Simulation summary

1. monoclinic ZrO2 (P21/c), Ga on Zr's site next to Ta on Zr's site, charge +1, spin 1/2, about C1 symmetry, nucleus: O with 3 Zr at 2.04 to 2.19 Å, 2.74 Å from the atom with the most spin: HSE06 (remark: a lower, rearranged state exists) principal ¹⁷O hyperfine value (smallest in size) -1.33 MHz, principal ¹⁷O hyperfine value (middle in size) -1.72 MHz, principal ¹⁷O hyperfine value (largest in size) -26.6 MHz, core-polarization part of the isotropic ¹⁷O hyperfine coupling 6.98 MHz